Calculated properties

With LAK on r2SCAN geometries, we obtain for an O atom (bonded to 2 In and 1 Zn; 3.01 Å from the defect) at an O vacancy holding one H (charge +1; as H on metal; the missing O was bonded to 2 In and 1 Ga; nearest metals Ga at 1.9 Å, In at 2.1 Å, In at 2.5 Å, Ga at 3.3 Å and In at 3.7 Å) in underdense amorphous InGaZnO4 of density 4.75 g/cm³ (remark: such values missed their lab check; a learned potential made the glass) an oxygen-17 quadrupolar coupling C_Q of 4.85 MHz. Calculations on the reaction O-[C4H12NSi]* + Ti(NMe2)4 → O-Ti(NMe2)3* + [C4H12NSi]NMe2 (Ti(NMe2)4 = tetrakis(dimethylamido)titanium) at a full inhibitor layer of bis(dimethylamino)dimethylsilane (bound by SiMe2(NMe2)2 + H* → SiC4H12N* + C2H7N; 2.1 per nm²) on a-SiO2 (4.1 OH/nm²) (1.45 nm² cell, gas at 10 Pa) with transition-state theory on optB88-vdW//r2SCAN+rVV10 (remark: not checked against measurements; an unconfirmed saddle; one patch of a glass that a learned potential made; the slab has a lower form; with estimated vibrations) yield a lg(k/s⁻¹) for the reaction starting from the adsorbed state, 250 °C of -10.4.